First-principles data

trigonal Ga5AlN6 [P3m1], -2.4% biaxial strain parallel to (0001) / DFT-PBEsol / lattice constant a 3.094 Å / lattice constant c 15.65 Å / density 5.886 g/cm³ / mean distance to the nearest neighbour 1.907 Å / shortest distance from N to its first shell of neighbours 1.887 Å / longest distance from N to its first shell of neighbours 1.949 Å
trigonal AuInSe2 [P3m1] / DFT-PBE / formation energy -0.27 eV/atom
hexagonal MgIn2GeO6 [P-6m2] / DFT-r2SCAN / volume 11.8 Å³/atom
orthorhombic Ga3Al2P2Sb3 [Imm2] / PET-MAD-S 1.6 (machine-learned potential) / volume 25.3 Å³/atom
monoclinic TiO2 [P21/c], in the HfO2 lattice / HSE06+D3(BJ)-ATM / computed band gap 3.91 eV [observed: unstrained TiO2 (phase not stated): band gap = 3.2 eV]
cubic La3AlC [Pm-3m], +3% biaxial strain in (001), no Poisson relaxation / DFT-PBE / density of states within about 0.2 eV of the Fermi level 0.770 states/eV per atom / energy relative to the unstrained cell 19.98 meV/atom / mean in-plane stress, positive in tension 3.631 GPa
TiZr2Al [R-3m], +1.6% uniaxial strain along [11-20], other dimensions held / EAM (force field) / energy relative to the unstrained cell 2.626 meV/atom / uniaxial stress, positive in tension 2.542 GPa
trigonal In3PSb2 [P3m1] / PET-OMat-S (machine-learned potential) / lowest optical phonon at the zone centre (negative if imaginary) 26.96 cm⁻¹
zinc-blende SnC / DFT-PBEsol (remark: without LO-TO splitting) / highest zone-center phonon 556 cm-1
D022 TiAl3, pressurized to 1.5 GPa / DFT-PBEsol / lowest optical phonon at the zone centre (negative if imaginary) 206.9 cm⁻¹
HfNiSi [F-43m], +1.5% uniaxial strain along [001] / DFT-HSE06 / computed smallest direct gap 1.531 eV
Ag [Fm-3m] / rev-vdW-DF2 / bulk modulus 100 GPa [observed: bulk modulus = 105 GPa]